{"formula": "Hf2ZrVS8", "sg": "P2/m", "case": "P substituting for S (next to 2 Hf and 1 V), 1 in 16", "xc": "r2SCAN meta-GGA", "electronic DOS in a window of about ±0.4 eV centered on the Fermi energy [states/eV per atom]": 0.154, "spin polarisation near the Fermi level [%]": 50.12, "total magnetization of the cell [μ_B]": 1.011, "maximum local spin moment [μ_B]": 1.145}
{"formula": "(100) FePdP surface", "sg": "P4/nmm", "case": "9.0 Å film", "xc": "r2SCAN meta-GGA", "workfunction [eV]": 4.89}